Calculated properties

RPBE predicts that Ru substituting for Co at the coincidence interface of B20 CoSi(001) with Ti-terminated TiN(111) (one solute atom per 1.15 nm², matched at 6:15 surface cells, rotated by 0°, TiN strained by 1.5% and -2.4%) (remark: not checked against measurements; an idealized interface, with no sites tried inside the TiN; the interface was relaxed in a higher electronic state) has a min E_seg vs. substitutional solute in bulk CoSi (E_seg < 0: segregation favored) of -0.69 eV.